Calculated properties

1. BaNiO3-type barium zirconium selenide: r²SCAN density 5.33 g cm⁻³, cohesive energy per atom 4.94 eV/atom, electronic DOS g(E_F) 0.03 per eV per atom
2. Cu2WSe4 (I-42m): r²SCAN volume 24.8 Å³ per atom
3. LiNbO3-type lead nickelate: HSE electronic band gap at the HSE06 level 1.03 eV
4. Li2SrAs2 (#123): r2SCAN+rVV10 E_f -0.92 eV/atom